Calculated properties

Task: estimate the WC result for Zn2Sn2P2BiSb [P1] (remark: doubtful: it includes the strain energy of another functional's geometry).
Answer: ZnSnPSb–ZnSnPBi mixing energy (Cc endmembers as reference) 2.128 meV/atom